With r²SCAN, we obtain for Ba$_{5}$Sr$_{2}$La$_{6}$Mg$_{16}$Au$_{18}$Te$_{13}$ [P4/mmm] a total magnetic moment per atom of 0.00 μB per atom. Calculations on RhSn [P$\bar{6}$2m] with r²SCAN yield a total magnetic moment per atom of 0.00 μB per atom.